At the r2SCAN+rVV10 level, erbium-doped ZrO₂ in the polar Pca2_1 phase, Er on 12.5% of cation sites with compensating V_O on 3.12% of O sites (zero external stress, one Zr₂₈Er₄O₆₂ SQS supercell, one domain, index 1 for the long axis and 3 for the polar axis, pointing along P relative to fluorite) (remark: a more distorted form of the stress-free polar phase is lower) shows a clamped-ion piezoelectric stress constant e33 of 0.55 C/m², an internal-strain contribution to the piezoelectric constant e33 of -1.61 C/m² and a clamped-ion elastic constant C33 of 414 GPa.
According to r2SCAN+rVV10, strontium-doped ZrO₂ in the polar Pca2_1 phase, Sr on 3.12% of cation sites with compensating V_O on 1.56% of O sites (film orientation (001), biaxial strain +3%, alloy model: one Zr₃₁SrO₆₃ SQS, domain state: single, tensor axes: 1 = long axis, 3 = P direction from the fluorite reference) has a clamped-ion piezoelectric stress constant e33 of 0.53 C/m², an internal-strain contribution to the piezoelectric constant e33 of -3.05 C/m² and a clamped-ion elastic constant C33 of 385 GPa.
According to r2SCAN+rVV10, W-substituted orthorhombic Pca2_1 HfO₂ (W on 12.5% of cation sites) compensated by vacancies on 6.25% of cation sites (zero external stress, one Hf₂₆W₄O₆₄ SQS supercell, one domain, index 1 for the long axis and 3 for the polar axis, pointing along P relative to fluorite) has a clamped-ion piezoelectric stress constant e33 of 0.54 C/m², an internal-strain contribution to the piezoelectric constant e33 of -2.33 C/m² and a clamped-ion elastic constant C33 of 447 GPa.
According to r2SCAN+rVV10, w-Al₀.₇₅Sc₀.₂₅N:Y with Y at 16.7% of cation sites ((0001) thin film under +2% biaxial strain, one quasirandom Al₂₈Sc₁₂Y₈N₄₈ supercell, monodomain state) has a clamped-ion piezoelectric stress constant e33 of -0.36 C/m², an internal-strain contribution to the piezoelectric constant e33 of 3.44 C/m² and a clamped-ion elastic constant C33 of 324 GPa.
According to r2SCAN+rVV10, the noncentrosymmetric orthorhombic Pca2₁ polymorph of HfO₂ ((111)-oriented film, ε = +2% (biaxial), monodomain, x1 along the long cell axis, x3 along P referenced to fluorite) has a clamped-ion piezoelectric stress constant e33 of 0.61 C/m², an internal-strain contribution to the piezoelectric constant e33 of -2.02 C/m² and a clamped-ion elastic constant C33 of 437 GPa.
According to r2SCAN+rVV10, wurtzite AlN with B on 8.33% of the cation sites, with the dopants filling whole columns along c (stress-free, Al44B4N48 cell, single domain) has a clamped-ion piezoelectric stress constant e33 of -0.43 C/m², an internal-strain contribution to the piezoelectric constant e33 of 1.91 C/m² and a clamped-ion elastic constant C33 of 492 GPa.
According to r2SCAN+rVV10, polar orthorhombic (Pca21) Hf0.5Zr0.5O2 with Ce on 6.25% of the cation sites ((111) film at -1% biaxial strain, one quasi-random Hf15Zr15Ce2O64 cell, single domain, axis 1 the long one and 3 along the polarization as counted from fluorite) has a clamped-ion piezoelectric stress constant e33 of 0.65 C/m², an internal-strain contribution to the piezoelectric constant e33 of -2.37 C/m² and a clamped-ion elastic constant C33 of 441 GPa.
At the r2SCAN+rVV10 level, polar orthorhombic (Pca21) ZrO2 with Ce on 12.5% of the cation sites, with the dopants filling adjacent cation planes in turn, normal to the polar phase's b axis (stress-free, Zr28Ce4O64 cell, single domain, axis 1 the long one and 3 along the polarization as counted from fluorite) shows a clamped-ion piezoelectric stress constant e33 of 0.64 C/m², an internal-strain contribution to the piezoelectric constant e33 of -2.66 C/m² and a clamped-ion elastic constant C33 of 415 GPa.
According to r2SCAN+rVV10, gadolinium-doped ZrO₂ in the polar Pca2_1 phase, Gd on 6.25% of cation sites with compensating V_O on 1.56% of O sites (film orientation (001), biaxial strain -2%, alloy model: one Zr₃₀Gd₂O₆₃ SQS, domain state: single, tensor axes: 1 = long axis, 3 = P direction from the fluorite reference) (remark: functionals disagree widely) has a clamped-ion piezoelectric stress constant e33 of 0.64 C/m² and an internal-strain contribution to the piezoelectric constant e33 of -0.73 C/m².
At the r2SCAN+rVV10 level, polar orthorhombic (Pca21) HfO2 with La on 6.25% of the cation sites, Si on 3.12% of the cation sites and compensating vacancies on 1.56% of the O sites (stress-free, one quasi-random Hf29La2SiO63 cell, single domain, axis 1 the long one and 3 along the polarization as counted from fluorite) (remark: a more distorted form of the stress-free polar phase is lower) shows a clamped-ion piezoelectric stress constant e33 of 0.54 C/m², an internal-strain contribution to the piezoelectric constant e33 of -1.76 C/m² and a clamped-ion elastic constant C33 of 439 GPa.
According to r2SCAN+rVV10, w-AlN:Gd with Gd at 33.3% of cation sites ((0001) thin film under 0% biaxial strain, one quasirandom Al₃₂Gd₁₆N₄₈ supercell, monodomain state) has a clamped-ion piezoelectric stress constant e33 of -0.60 C/m², an internal-strain contribution to the piezoelectric constant e33 of 2.41 C/m² and a clamped-ion elastic constant C33 of 357 GPa.
According to r2SCAN+rVV10, Pca2₁ ZrO₂ with 6.25% Si on the cation sites (film orientation (111), biaxial strain -1%, alloy model: one Zr₃₀Si₂O₆₄ SQS, domain state: single, tensor axes: 1 = long axis, 3 = P direction from the fluorite reference) has a clamped-ion piezoelectric stress constant e33 of 0.54 C/m², an internal-strain contribution to the piezoelectric constant e33 of -2.43 C/m² and a clamped-ion elastic constant C33 of 459 GPa.